First-principles data

## Cs₃K(SeO₃)₂ (space group P3̄m1, trigonal)
DFT-r2SCAN results
per-atom electron population of the occupied Cs(5p) states: 6.0
normalized first moment of the occupied Cs 5p projected density of states about the VBM: -6.83 eV
per-atom electron population of the occupied K(3p) states: 6.0
normalized first moment of the occupied K 3p projected density of states about the VBM: -11.93 eV
per-atom electron population of the occupied Se(4p) states: 2.2
normalized first moment of the occupied Se 4p projected density of states about the VBM: -4.35 eV

## La₂MnPt₃Sb₄ (space group P4̄m2, tetragonal)
DFT-r2SCAN results
per-atom electron population of the occupied La(5d) states: 2.1
La 5d-band center vs. EF (occupied states): -2.88 eV
per-atom electron population of the occupied La(4f) states: 0.2
La 4f-band center vs. EF (occupied states): -1.83 eV
per-atom electron population of the occupied Mn(3d) states: 5.6
Mn 3d-band center vs. EF (occupied states): -3.36 eV

## Ac₂HgO₂S₂ (space group P3̄m1, trigonal)
r²SCAN+rVV10 results
per-atom electron population of the occupied Hg(5d) states: 9.9
normalized first moment of the occupied Hg 5d projected density of states about the VBM: -6.49 eV
per-atom electron population of the occupied Ac(6d) states: 1.3
normalized first moment of the occupied Ac 6d projected density of states about the VBM: -2.16 eV
per-atom electron population of the occupied Ac(5f) states: 0.4
normalized first moment of the occupied Ac 5f projected density of states about the VBM: -1.64 eV

## Mg₃Pd₂AuGa₃ (space group P6̄2m, hexagonal)
DFT-r2SCAN results
per-atom electron population of the occupied Pd(4d) states: 9.5
Pd 4d-band center vs. EF (occupied states): -3.40 eV
per-atom electron population of the occupied Au(5d) states: 9.6
Au 5d-band center vs. EF (occupied states): -5.49 eV
per-atom electron population of the occupied Ga(4s) states: 1.5
Ga 4s-band center vs. EF (occupied states): -6.34 eV

## Cu3Si (space group I4/mmm)
DFT-r2SCAN results
per-atom electron population of the occupied Cu(3d) states: 9.7
Cu 3d-band center vs. EF (occupied states): -3.83 eV
per-atom electron population of the occupied Si(3p) states: 3.5
Si 3p-band center vs. EF (occupied states): -4.65 eV

## Cu₃(OH)₂F₄ (space group P2₁/c, monoclinic)
r²SCAN+U results
per-atom electron population of the occupied F(2p) states: 5.7
normalized first moment of the occupied F 2p projected density of states about the VBM: -3.14 eV

## Rb3Br2Cl (space group Immm)
r²SCAN+rVV10 results
per-atom electron population of the occupied Rb(4p) states: 6.0
normalized first moment of the occupied Rb 4p projected density of states about the VBM: -8.63 eV
per-atom electron population of the occupied Br(4p) states: 5.8
normalized first moment of the occupied Br 4p projected density of states about the VBM: -0.34 eV
per-atom electron population of the occupied Cl(3p) states: 5.8
normalized first moment of the occupied Cl 3p projected density of states about the VBM: -0.70 eV

## KSnCl2F (space group P21/m)
r²SCAN+rVV10 results
per-atom electron population of the occupied K(3p) states: 6.0
normalized first moment of the occupied K 3p projected density of states about the VBM: -12.08 eV
per-atom electron population of the occupied Sn(5s) states: 1.8
normalized first moment of the occupied Sn 5s projected density of states about the VBM: -4.23 eV
per-atom electron population of the occupied Sn(5p) states: 1.1
normalized first moment of the occupied Sn 5p projected density of states about the VBM: -3.34 eV

## Sr3MgBr8 (space group C222)
r²SCAN+rVV10 results
per-atom electron population of the occupied Br(4p) states: 5.8
normalized first moment of the occupied Br 4p projected density of states about the VBM: -1.01 eV

## Sr₂CrSbO₆ (space group P2₁/c, monoclinic)
r²SCAN+U results
per-atom electron population of the occupied Cr(3d) states: 4.1
normalized first moment of the occupied Cr 3d projected density of states about the VBM: -2.29 eV
per-atom electron population of the occupied Sb(5s) states: 0.6
normalized first moment of the occupied Sb 5s projected density of states about the VBM: -8.67 eV
per-atom electron population of the occupied Sb(5p) states: 1.0
normalized first moment of the occupied Sb 5p projected density of states about the VBM: -5.48 eV

## cryolite-type Na₃ScCl₆
DFT-r2SCAN results
per-atom electron population of the occupied Sc(3d) states: 1.5
per-atom electron population of the occupied Cl(3p) states: 5.6
normalized first moment of the occupied Cl 3p projected density of states about the VBM: -1.13 eV

## Ca2Ir4ZnP3 (space group P-4m2)
DFT-r2SCAN results
per-atom electron population of the occupied Ir(5d) states: 8.1
Ir 5d-band center vs. EF (occupied states): -3.36 eV
per-atom electron population of the occupied Zn(3d) states: 9.9
Zn 3d-band center vs. EF (occupied states): -7.71 eV
per-atom electron population of the occupied P(3p) states: 3.7
P 3p-band center vs. EF (occupied states): -5.25 eV

## Au₆Zn₂In (space group C2/m, monoclinic)
DFT-r2SCAN results
per-atom electron population of the occupied Au(5d) states: 9.7
Au 5d-band center vs. EF (occupied states): -4.53 eV
per-atom electron population of the occupied Zn(3d) states: 10
Zn 3d-band center vs. EF (occupied states): -7.58 eV
per-atom electron population of the occupied In(5s) states: 1.4
In 5s-band center vs. EF (occupied states): -5.69 eV

## La₅Pd₂Sn (space group I4/mcm, tetragonal)
DFT-r2SCAN results
per-atom electron population of the occupied La(5d) states: 2.1
La 5d-band center vs. EF (occupied states): -1.66 eV
per-atom electron population of the occupied La(4f) states: 0.1
La 4f-band center vs. EF (occupied states): -1.55 eV
per-atom electron population of the occupied Pd(4d) states: 9.2
Pd 4d-band center vs. EF (occupied states): -3.46 eV

## PTeO₅ (space group Pnma, orthorhombic)
DFT-r2SCAN results
per-atom electron population of the occupied P(3p) states: 1.0
P 3p-band center vs. EF (occupied states): -7.04 eV
per-atom electron population of the occupied Te(5s) states: 1.2
Te 5s-band center vs. EF (occupied states): -9.62 eV
per-atom electron population of the occupied Te(5p) states: 1.4
Te 5p-band center vs. EF (occupied states): -8.10 eV

## Co₈FeS₈ (space group Fm3̄m, cubic)
DFT-r2SCAN results
per-atom electron population of the occupied Co(3d) states: 7.9
Co 3d-band center vs. EF (occupied states): -2.05 eV
per-atom electron population of the occupied Fe(3d) states: 6.9
Fe 3d-band center vs. EF (occupied states): -1.61 eV
per-atom electron population of the occupied S(3p) states: 4.4
S 3p-band center vs. EF (occupied states): -5.53 eV

## Ca3Co3N5 (space group P-1)
DFT-r2SCAN results
per-atom electron population of the occupied Co(3d) states: 7.3
Co 3d-band center vs. EF (occupied states): -3.57 eV
per-atom electron population of the occupied N(2p) states: 4.5
N 2p-band center vs. EF (occupied states): -4.07 eV

## PrZn₁₁ (space group I4₁/amd, tetragonal)
DFT-r2SCAN results
per-atom electron population of the occupied Pr(5d) states: 3.3
Pr 5d-band center vs. EF (occupied states): -2.44 eV
per-atom electron population of the occupied Zn(3d) states: 10
Zn 3d-band center vs. EF (occupied states): -8.01 eV

## CrTi₄Se₈ (space group C2/m, monoclinic)
DFT-r2SCAN results
per-atom electron population of the occupied Cr(3d) states: 4.8
Cr 3d-band center vs. EF (occupied states): -2.35 eV
per-atom electron population of the occupied Ti(3d) states: 2.7
Ti 3d-band center vs. EF (occupied states): -2.92 eV
per-atom electron population of the occupied Se(4p) states: 4.6
Se 4p-band center vs. EF (occupied states): -3.56 eV

## CaRhIrGa2 (space group P4/nmm)
DFT-r2SCAN results
per-atom electron population of the occupied Ga(4p) states: 2.2
Ga 4p-band center vs. EF (occupied states): -3.25 eV

## Rb₂C₆O₄Br₂·2H₂O (space group P2₁/c, monoclinic)
r²SCAN+rVV10 results
per-atom electron population of the occupied Rb(4p) states: 6.0
normalized first moment of the occupied Rb 4p projected density of states about the VBM: -9.65 eV
per-atom electron population of the occupied H(1s) states: 0.4
normalized first moment of the occupied H 1s projected density of states about the VBM: -7.68 eV
per-atom electron population of the occupied C(2p) states: 2.2
normalized first moment of the occupied C 2p projected density of states about the VBM: -5.66 eV

## ZrRuGa (space group P6̄2m, hexagonal)
DFT-r2SCAN results
per-atom electron population of the occupied Zr(4d) states: 3.0
Zr 4d-band center vs. EF (occupied states): -2.26 eV
per-atom electron population of the occupied Ru(4d) states: 7.3
Ru 4d-band center vs. EF (occupied states): -2.33 eV
per-atom electron population of the occupied Ga(4s) states: 1.1
Ga 4s-band center vs. EF (occupied states): -7.08 eV

## Hf2TiNbN (space group P4/mmm)
DFT-r2SCAN results
per-atom electron population of the occupied Hf(5d) states: 2.9
Hf 5d-band center vs. EF (occupied states): -2.00 eV
per-atom electron population of the occupied Ti(3d) states: 2.6
Ti 3d-band center vs. EF (occupied states): -1.87 eV
per-atom electron population of the occupied Nb(4d) states: 4.3
Nb 4d-band center vs. EF (occupied states): -1.33 eV

## ScPd7Te2 (space group I4/mmm)
DFT-r2SCAN results
per-atom electron population of the occupied Te(5p) states: 4.1
Te 5p-band center vs. EF (occupied states): -4.79 eV